Within DFT (r2SCAN), the hafnium titanium nitride HfTi₅N₄ (space group C2/m, #12) is found to have a bulk modulus B0 of 216 GPa.

Within DFT (r2SCAN), the chromium arsenide Cr₃As (space group Pm-3n, #223) is found to have a bulk modulus B0 of 48 GPa.

Within DFT (r2SCAN), intermetallic CaFe₃Sn₄ (space group Fmmm, #69) is found to have a bulk modulus B0 of 64 GPa.

CsCN (space group R3m, #160) was studied in DFT (r2SCAN), where its bulk modulus B0 equals 16 GPa.